Calculated properties

ZrO2:Zn (6.25 cat%) in the monoclinic P21/c phase with compensating V_O on 3.12% of sites (fully relaxed, single Zr30Zn2O62 SQS) was studied in PBEsol (remark: not checked against measurements), where its shortest pseudocubic lattice parameter equals 5.138 angstrom, its intermediate pseudocubic lattice parameter equals 5.190 angstrom and its length of the longest pseudocubic cell edge equals 5.298 angstrom.
the non-polar Pbcn phase of HfO2 with 3.12% of the cations replaced by Mg and 1.56% of the O sites vacant for charge compensation (in-plane cell vectors of the polar phase's (001) plane scaled by -1% biaxial strain, own orientation of lowest energy, one special quasi-random Hf31MgO63 cell) was studied in r2SCAN+rVV10 (remark: not checked against measurements), where its shortest pseudocubic lattice parameter equals 4.965 angstrom, its intermediate pseudocubic lattice parameter equals 5.171 angstrom and its length of the longest pseudocubic cell edge equals 5.649 angstrom.
tetragonal (P42/nmc) ZrO2 with Al on 6.25% of the cation sites, compensating vacancies on 1.56% of the O sites and uncompensated vacancies on 1.56% of the O sites (stress-free, one quasi-random Zr30Al2O62 cell) was studied in r2SCAN+rVV10 (remark: not checked against measurements), where its shortest pseudocubic lattice parameter equals 5.057 angstrom, its intermediate pseudocubic lattice parameter equals 5.060 angstrom and its length of the longest pseudocubic cell edge equals 5.180 angstrom.
Hf0.5Zr0.5O2:Ba (6.25 cat%) in the monoclinic P21/c phase with compensating V_O on 3.12% of sites (in-plane cell vectors of the polar phase's (001) plane scaled by +2% biaxial strain, own orientation of lowest energy, one special quasi-random Hf15Zr15Ba2O62 cell) was studied in PBEsol (remark: not checked against measurements), where its shortest pseudocubic lattice parameter equals 5.134 angstrom, its intermediate pseudocubic lattice parameter equals 5.149 angstrom and its length of the longest pseudocubic cell edge equals 5.392 angstrom.